With r²SCAN+rVV10, we obtain for a vacuum-separated HfO2 (100) slab containing 8 cation planes and constructed from the tetragonal structure (space group P42/nmc) (indexed on a 3.6 × 3.6 × 5.2 Å cell, with 1 × (O added as a peroxide) on each face per 37 Å² cell) (remark: not checked against measurements; it may have no barrier to the lower form; only metastable) a surface energy (mean of both faces, relative to the crystal and free O2 at 0 K) of 1.95 J/m^2, a relative energy (references: bulk monoclinic P21/c and free O2, 0 K) of 686.6 meV per cation, an E − E_min (E_min: lowest energy found for this film) of 87 meV per cation and a vacuum-level difference ΔE_vac between the two sides (absolute value) of 0.00 eV.
Calculations on a free-standing (110) film of 4 cation layers cut from rutile (P42/mnm) TiO2 (in-plane lattice relaxed, with areas as cut, bare) with r²SCAN on r²SCAN+rVV10 geometries (remark: not checked against measurements) yield a surface energy (mean of both faces) of 0.59 J/m^2 and a vacuum-level difference ΔE_vac between the two sides (absolute value) of 0.00 eV.
With r²SCAN on r²SCAN+rVV10 geometries, we obtain for a free-standing rutile (P42/mnm) SnO2(100) slab with 6 cation layers (at -2% biaxial strain, bare) (remark: not checked against measurements) a surface energy (mean of both faces, relative to the equally strained crystal) of 1.42 J/m^2, an energy relative to the bulk rutile (P42/mnm) phase without strain of 461.7 meV per cation, an energy of the equally strained crystal that it was cut from relative to the bulk rutile (P42/mnm) phase without strain of 30.2 meV per cation and a vacuum-level difference ΔE_vac between the two sides (absolute value) of 0.00 eV.
Calculations on the 7-cation-layer α-Al2O3(0001) slab (corundum, R-3c) in vacuum (indexed on a 4.8 × 4.8 × 13.0 Å cell, 2×2 cell, bare) with PBEsol on r²SCAN+rVV10 geometries (remark: not checked against measurements) yield a surface energy (mean of both faces) of 1.85 J/m^2, an energy relative to the bulk α (corundum, R-3c) phase of 322.8 meV per cation and a vacuum-level difference ΔE_vac between the two sides (absolute value) of 0.01 eV.
Calculations on the (1 1 -1) surface of MoSi2 (C11b structure, unreconstructed, vicinal to (110), third lowest-energy edge termination in PBEsol at midway chemical potentials, whose least coordinated atom is Mo with 5 neighbours, with 1 fewer Si atom per period than the crystal and its terraces would have) with r²SCAN+rVV10 on rescaled PBEsol geometries (remark: not checked against measurements; run without spin, though a magnetic state lies lower) yield a surface energy (chemical potentials midway between the pure elements' limits) of 3.08 J/m^2.
Calculations on an isolated slab with 8 metal-atom layers built from bulk ferroelectric Pca21 Hf0.5Zr0.5O2 in the (110) orientation (polar axis c, Hf and Zr in alternate planes, in-plane lattice relaxed, with areas as cut, bare) with LDA on r²SCAN+rVV10 geometries (remark: not checked against measurements) yield a surface energy (mean of both faces) of 1.78 J/m^2, an energy measured from that of the bulk P21/c monoclinic structure of 555.8 meV per cation, a ΔE_bulk of the parent phase relative to the m-phase (P21/c) of 43.9 meV per cation and a vacuum-level difference ΔE_vac between the two sides (absolute value) of 0.00 eV.
Calculations on an isolated slab with 6 metal-atom layers built from bulk ferroelectric Pca21 ZrO2 in the (101) orientation (polar axis c, with 3 H2O taken up on each face and 1 × (H⁺ taken off on the positive face and H⁺ added on the negative face) per 37 Å² cell) with HSE06 on r²SCAN+rVV10 geometries (remark: not checked against measurements) yield a surface energy (mean of both faces, relative to the crystal and free H2O at 0 K) of -0.03 J/m^2, a relative energy (references: bulk monoclinic P21/c and free H2O, 0 K) of 49.8 meV per cation, a ΔE_bulk of the parent phase relative to the m-phase (P21/c) of 62.7 meV per cation and a ΔE per cell for H2O uptake by the bare film (ΔE < 0 is favorable) of -7.968 eV.
Calculations on the (111) surface of Rh2Si [Pnma] (outer planes as cut: Rh/Si/Si/Rh at depths of 0.0/0.6/0.8/0.9 Å, axes: 5.5 × 3.9 × 7.4 Å) with r²SCAN+rVV10//rev-vdW-DF2 (remark: not checked against measurements) yield a surface energy (at mid-range chemical potentials) of 2.41 J/m^2.
Calculations on a β-Ga2O3(-201) slab in vacuum (8 cation layers, bulk space group C2/m) (indexed on a 12.2 × 3.0 × 5.8 Å cell, bare) with r²SCAN on r²SCAN+rVV10 geometries (remark: not checked against measurements) yield a surface energy (mean of both faces) of 1.08 J/m^2, an energy relative to the bulk β (C2/m) phase of 189.8 meV per cation and a vacuum-level difference ΔE_vac between the two sides (absolute value) of 0.00 eV.
With r²SCAN+rVV10 on rescaled PBEsol geometries, we obtain for the (223) facet of cubic Cu [Fm-3m, cubic] (unreconstructed, vicinal to (111)) (remark: not checked against measurements) a surface energy of 1.98 J/m^2. Measurements on Cu (Fm-3m) find a mean surface energy of 1.72 J/m² (at melting point).
With one-shot HSE06 on r²SCAN+rVV10 orbitals and geometries, we obtain for a free-standing (100) film of 8 cation layers cut from body-centred tetragonal (P42/mnm) ZnO (indexed on a 5.5 × 5.5 × 3.3 Å cell, bare) (remark: not checked against measurements) a surface energy (mean of both faces) of 0.67 J/m^2, a formation energy E_f with respect to bulk wurtzite (P63mc) of 143.8 meV per cation and an energy of the crystal that it was cut from relative to the bulk wurtzite (P63mc) phase of 50.7 meV per cation.
Calculations on the (210) surface of IrAl [Pm-3m] (outer planes as cut: Al/Ir/Al/Ir at depths of 0.0/0.7/1.3/2.0 Å) with r²SCAN+rVV10//rev-vdW-DF2 (remark: not checked against measurements) yield a surface energy (at mid-range chemical potentials) of 2.40 J/m^2.
With rev-vdW-DF2, we obtain for the (011) facet of orthorhombic ZrSi2 [Cmcm, orthorhombic] (outer planes as cut: Zr/Si/Si/Zr at depths of 0.0/0.2/0.6/0.8 Å, axes: 3.7 × 14.8 × 3.7 Å) (remark: not checked against measurements) a surface energy (at mid-range chemical potentials) of 1.98 J/m^2, a surface energy (Si-poor limit) of 1.96 J/m^2 and a surface energy (Si-rich limit) of 1.99 J/m^2.